At the PW6B95-D3(BJ)//ωB97X-D3(BJ) level, the gas-phase silylation SiH3N(CH3)2 + SiHCl3 → CH3N(CH3)SiH2SiCl3 + H2 (remark: not checked against measurements) shows a heat of reaction ΔH at 298 K of -1.6 kJ/mol. At the r²SCAN-D4//PBE0-D3(BJ) level, the gas-phase reaction MoH6 + NH3 → MoH5(NH2) + H2 (remark: not checked against measurements) shows a heat of reaction at 298 K (ΔH, negative if exothermic) of -93.0 kJ/mol. At the CCSD(T)//PBE0-D3(BJ) level, the gas-phase reaction Sn(iPr)(NMe2)3 + NH3 → Sn(NH2)(NMe2)3 + C3H8 (remark: not checked against measurements) shows a heat of reaction at 298 K (ΔH, negative if exothermic) of -20.3 kJ/mol. According to RPBE//PBE0-D3(BJ), the gas-phase reaction Rh(CH2CHCH2)3 → RhH(CH2CHCH2)2 + CH2CCH2 (remark: not checked against measurements) has a ΔH_rxn at 298 K of 119.5 kJ/mol. According to PW6B95-D3(BJ)//ωB97X-D3(BJ), the gas-phase reaction CoCp(CO) + Si(CH3)(OSiH3)3 → Co(Si(OSiH3)3)(CH3)Cp(CO) (second reactant: a molecular model of a methyl; surface modeled: a low-k organosilicate) (remark: not checked against measurements; a species has a lower, rearranged form; a species is a high-lying singlet, not what would really form) has a heat of reaction ΔH at 298 K of 13.1 kJ/mol. At the ωB97M(2)//PBE0-D3(BJ) level, the gas-phase reaction Al(N(CH3)2)2Cl → Al(N(CH3)2)Cl + N(CH3)2 (remark: not checked against measurements) shows a ΔH_rxn at 298 K of 383.9 kJ/mol. At the CCSD(T)//ωB97X-D3(BJ) level, the metathesis reaction RuCl2(CO)3 + Si2H6 → RuHCl(CO)3 + SiH3SiH2Cl in the gas phase (remark: not checked against measurements) shows a heat of reaction ΔH at 298 K of -76.4 kJ/mol. According to CCSD(T)//PBE0-D3(BJ), the gas-phase reaction Nb(O)Et3 → Nb(O)HEt2 + C2H4 (remark: not checked against measurements) has a heat of reaction at 298 K (ΔH, negative if exothermic) of 106.7 kJ/mol. At the r²SCAN-D4//ωB97X-D3(BJ) level, the gas-phase reaction WCl5 + cyclo[CH2SiH2CH2SiH2] → W(CH2SiH2CH2SiH2Cl)Cl4 (second reactant: a molecular model of a carbosilane ring of two Si; surface modeled: a low-k organosilicate) (remark: not checked against measurements; strong spin-orbit coupling is left out) shows a heat of reaction ΔH at 298 K of -105.3 kJ/mol. According to r²SCAN-D4//PBE0-D3(BJ), the gas-phase reaction SiH2Cl2 → SiHCl2 + H (remark: not checked against measurements) has a ΔH_rxn at 298 K of 362.7 kJ/mol. According to ωB97M-V//PBE0-D3(BJ), the gas-phase reaction LaMe3 + NH3 → LaMe2(NH2) + CH4 (remark: not checked against measurements) has a heat of reaction at 298 K (ΔH, negative if exothermic) of -121.0 kJ/mol, a reaction free energy at 298 K and 1 bar of -119 kJ/mol, a reaction free energy at 500 K and 1 bar of -118 kJ/mol and a reaction free energy at 700 K and 1 bar of -117 kJ/mol. At the r²SCAN+rVV10//PBE0-D3(BJ) level, the gas-phase reaction CH3C(CH2)NCCH2 → CH3CCH2 + CH2CN (remark: not checked against measurements) shows a ΔH_rxn at 298 K of 259.1 kJ/mol. At the CCSD(T)//PBE0-D3(BJ) level, the gas-phase reaction SeH(NHMe) → SeH2 + HN=CH2 (remark: not checked against measurements) shows a heat of reaction at 298 K (ΔH, negative if exothermic) of 20.0 kJ/mol. According to ωB97M(2)//PBE0-D3(BJ), the gas-phase reaction Bi(NEt2)3 + H2O → Bi(NEt2)2(OH) + HNEt2 (remark: not checked against measurements) has a heat of reaction at 298 K (ΔH, negative if exothermic) of -28.1 kJ/mol. According to CCSD(T)//PBE0-D3(BJ), the gas-phase reaction CoCp(C2H4)2 + NH3 → Co(NH2)(C2H4)2 + CpH (remark: not checked against measurements; a large T1 diagnostic) has a heat of reaction at 298 K (ΔH, negative if exothermic) of 194.9 kJ/mol. At the CCSD(T)//PBE0-D3(BJ) level, the gas-phase reaction Ti(NiPr2)(OMe)3 → Ti(NHiPr)(OMe)3 + propene (remark: not checked against measurements) shows a heat of reaction at 298 K (ΔH, negative if exothermic) of 75.8 kJ/mol. At the CCSD(T)//PBE0-D3(BJ) level, the gas-phase reaction Ti(OMe)3(OEt) → TiH(OMe)3 + MeCHO (remark: not checked against measurements) shows a heat of reaction at 298 K (ΔH, negative if exothermic) of 212.0 kJ/mol. At the ωB97M(2)//PBE0-D3(BJ) level, the gas-phase reaction AsH2(hmds) → AsH + SiMe3(NHSiMe3) (hmds: bis(trimethylsilyl)amido) (remark: not checked against measurements) shows a heat of reaction at 298 K (ΔH, negative if exothermic) of 125.9 kJ/mol. According to r²SCAN-D4//PBE0-D3(BJ), the gas-phase reaction P(NMe2)3 + HF → PF(NMe2)2 + HNMe2 (remark: not checked against measurements) has a heat of reaction at 298 K (ΔH, negative if exothermic) of -55.7 kJ/mol. According to CCSD(T)//PBE0-D3(BJ), the gas-phase reaction CH3CH(CH3)NCHCHNC(CH2)CH3 → CH3C(CH2)NCHCHNC(CH3)CH3 + H (remark: not checked against measurements) has a ΔH_rxn at 298 K of 331.3 kJ/mol. At the ωB97M(2)//PBE0-D3(BJ) level, the gas-phase reaction Sr(OMe)2 → SrH(OMe) + HCHO (remark: not checked against measurements) shows a heat of reaction at 298 K (ΔH, negative if exothermic) of 244.4 kJ/mol. At the r²SCAN-D4//PBE0-D3(BJ) level, the gas-phase reaction Al(C2H5)Br2 → Al(CH2)Br2 + CH3 (remark: not checked against measurements) shows a ΔH_rxn at 298 K of 316.2 kJ/mol. At the PW6B95-D3(BJ)//ωB97X-D3(BJ) level, the gas-phase ligand exchange Ga(CH3)3 + AlI3 → Ga(CH3)2I + Al(CH3)I2 (remark: not checked against measurements) shows a heat of reaction ΔH at 298 K of -28.1 kJ/mol. According to RPBE//PBE0-D3(BJ), the gas-phase reaction Al(C2H5)2Cp → AlCp + CH3CH2CH2CH3 (remark: not checked against measurements) has a ΔH_rxn at 298 K of -16.5 kJ/mol.